Calculated properties

According to ωB97X-D3(BJ), the ligand redistribution TiH2I2(g) + AlH3(g) → TiH3I(g) + AlH2I(g) has a change in entropy from reactants to products at 298 K and 1 bar of 11.4 J/(mol K) and a ZPE correction to ΔH_rxn of 0.1 kJ/mol.

At the ωB97X-D3(BJ) level, the gas-phase oxidative addition Ir(acac)(cod) + N2H4 → Ir(acac)(NH2)2(cod) (acac: acetylacetonate, cod: 1,5-cyclooctadiene) shows a change in entropy from reactants to products at 298 K and 1 bar of -175.9 J/(mol K) and a ZPE correction to ΔH_rxn of 3.4 kJ/mol.